{"formula": "gas-phase dissociative ionization e⁻ + SiEt → Si + C2H5⁺ + 2 e⁻", "xc": "r2SCAN-D4//ωB97X-D3(BJ)", "remark": "not checked against measurements", "thermodynamic threshold energy at 0 K [eV]": 10.90}
{"formula": "gas-phase ion-pair formation e⁻ + Ni(dmap) → Ni⁻ + dmap⁺ (rearranged) + e⁻", "case": "dmap: 1-dimethylamino-2-propoxo", "xc": "PBE0-D3(BJ)//ωB97X-D3(BJ)", "remark": "not checked against measurements; the double hybrid and the other functionals disagree", "thermodynamic threshold energy at 0 K [eV]": 7.38}
{"formula": "gas-phase dissociative ionization e⁻ + ZnEt2(NHMe2) → ZnEt2 + HNMe2⁺ + 2 e⁻", "xc": "r2SCAN-D4//ωB97X-D3(BJ)", "remark": "not checked against measurements", "thermodynamic threshold energy at 0 K [eV]": 8.40}
{"formula": "gas-phase dissociative electron attachment e⁻ + GaH2(OEt) → GaH2⁻ + OEt", "xc": "PBE0-D3(BJ)//ωB97X-D3(BJ)", "remark": "not checked against measurements; a structure keeps a stray imaginary mode", "thermodynamic threshold energy at 0 K [eV]": 2.66}
{"formula": "gas-phase dissociative electron attachment e⁻ + MoCpMe(CO) → MoCp(CO) + CH3⁻", "xc": "B2GP-PLYP-D3(BJ)//ωB97X-D3(BJ)", "remark": "not checked against measurements; a ground state's spin is unsure; spin-contaminated", "thermodynamic threshold energy at 0 K [eV]": 2.36}
{"formula": "gas-phase dissociative ionization e⁻ + Hdmae → (CH3)2NCHCH2OH + H⁺ + 2 e⁻", "case": "parent molecule: 2-dimethylaminoethanol", "xc": "r2SCAN-D4//ωB97X-D3(BJ)", "thermodynamic threshold energy at 0 K [eV]": 17.26}
{"formula": "e + MoBr5 → Br + MoBr4+ + 2e (dissociative ionization, gas phase)", "xc": "B2GP-PLYP-D3(BJ)//ωB97X-D3(BJ)", "remark": "not checked against measurements", "thermodynamic threshold energy at 0 K [eV]": 9.65}
{"formula": "SnBr3⁻ formation by electron attachment to gas-phase SnBr4 with loss of a neutral bromine atom", "xc": "r2SCAN-D4//ωB97X-D3(BJ)", "remark": "not checked against measurements", "thermodynamic threshold energy at 0 K [eV]": -1.01}
{"formula": "gas-phase dissociative electron attachment e⁻ + AlMe(OAc) → AlMe + OAc⁻", "xc": "r2SCAN-D4//ωB97X-D3(BJ)", "remark": "not checked against measurements", "thermodynamic threshold energy at 0 K [eV]": 1.33}
{"formula": "dissociative electron attachment to gas-phase CF3CF=CHF forming CF3CCHF⁻ + F", "case": "parent molecule: (Z)-1,2,3,3,3-pentafluoropropene", "xc": "r2SCAN-D4//ωB97X-D3(BJ)", "remark": "not checked against measurements", "thermodynamic threshold energy at 0 K [eV]": 2.58}
{"formula": "gas-phase dissociative electron attachment e⁻ + GeCl3(NEt2) → GeCl3⁻ + NEt2", "xc": "PBE0-D3(BJ)//ωB97X-D3(BJ)", "remark": "not checked against measurements", "thermodynamic threshold energy at 0 K [eV]": -0.86}
{"formula": "gas-phase dissociative electron attachment e⁻ + n-C3F7I → CF3CFCF2I + F⁻", "case": "parent molecule: heptafluoro-1-iodopropane", "xc": "ωB97M-V//ωB97X-D3(BJ)", "remark": "not checked against measurements", "thermodynamic threshold energy at 0 K [eV]": 1.58}
{"formula": "the gas-phase dissociative ionization e⁻ + InCl3(NH3) → InCl3⁺ + NH3 + 2 e⁻", "xc": "ωB97M-V//ωB97X-D3(BJ)", "remark": "not checked against measurements", "thermodynamic threshold energy at 0 K [eV]": 12.25}
{"formula": "gas-phase dissociative ionization e⁻ + Hf(OEt)3 → Hf(OEt)2 + OEt⁺ (rearranged) + 2 e⁻", "xc": "r2SCAN-D4//ωB97X-D3(BJ)", "remark": "not checked against measurements", "thermodynamic threshold energy at 0 K [eV]": 11.58}
{"formula": "the gas-phase dissociative electron attachment e⁻ + GeF4(PH3) → GeF4⁻ + PH3", "xc": "B2GP-PLYP-D3(BJ)//ωB97X-D3(BJ)", "remark": "not checked against measurements", "thermodynamic threshold energy at 0 K [eV]": -1.27}
{"formula": "e + InCl3(OH2) → Cl + InCl2(OH2)+ + 2e (dissociative ionization, gas phase)", "xc": "B2GP-PLYP-D3(BJ)//ωB97X-D3(BJ)", "remark": "not checked against measurements", "thermodynamic threshold energy at 0 K [eV]": 11.05}